DFT results

chalcopyrite MgSiAs₂
functional: an independent-particle absorption spectrum (r²SCAN, shifted to HSE06's gap)
theoretical maximum solar cell efficiency for a film 50 nm thick: 3.9 %
calculated blueshift of the optical absorption onset from the electronic band gap: 0.75 eV